PBEsol run on MoSi2 (space group I4/mmm), Co on Mo's site (remark: not checked against measurements; it's magnetic in only some functionals) finished: E_f − E_f,min for Co sites, Mo-rich limit bounded by zero native defect formation energy = 3.30 eV, E_f − E_f,min for Co sites, Si-rich limit bounded by zero native defect formation energy = 0.00 eV, formation energy relative to the most stable Co site, at the midpoint of the chemical potential range = 0.00 eV
r²SCAN run on TiSi2 (space group Cmcm), Co on Si's site, the 4c Si site whose nearest neighbor is Si at 2.51 Å (remark: not checked against measurements; its electronic state is unsure) finished: E_f − E_f,min for Co sites, Ti-rich limit bounded by zero native defect formation energy = 0.00 eV, E_f − E_f,min for Co sites, Si-rich limit bounded by zero native defect formation energy = 0.86 eV, formation energy relative to the most stable Co site, at the midpoint of the chemical potential range = 0.00 eV